Simulation summary

According to r2SCAN, Zn$_{2}$SrAs$_{2}$ in P-3m1, #164 has a bulk elastic modulus of 62 GPa.

At the r2SCAN+U level, CrScF$_{6}$ in R-3, #148 shows a bulk elastic modulus of 20 GPa.

According to PBE, CrZrSi in P4/nmm, #129 has a bulk elastic modulus of 126 GPa.

According to r2SCAN+rVV10, Mo$_{2}$LiS$_{4}$F in P3m1, #156 has a bulk elastic modulus of 55 GPa.

According to r2SCAN, V$_{5}$C$_{2}$N$_{3}$ in I4/mmm, #139 has a bulk elastic modulus of 291 GPa.

According to r2SCAN, Y2GaGe2 in P4/mbm has a bulk elastic modulus of 74 GPa.

At the r2SCAN level, CuMnGe in F-43m, #216 shows a bulk elastic modulus of 103 GPa.

According to r2SCAN, ReO$_{2}$ in I4/m, #87 has a bulk elastic modulus of 206 GPa.